Calculated properties

* vanadium niobium molybdenum telluride (V2NbMoTe8) in Pmm2: PBEsol+DMFT largest lasting magnetic moment of any d shell in the paramagnetic regime 0.842 μB, maximum equal-time d-shell moment 2.033 μB